First-principles data

crystal, space group, method, result
Zr₂V₄Co₃C₃, "C2/c, No. 15", DFT-r2SCAN, magnetic moment 0.00 Bohr magnetons per atom
Nb₉Ni₄Si, "I4/mcm, No. 140", DFT-r2SCAN, worst-axis ρ_0λ 27.5 ×10⁻¹⁶ Ω m²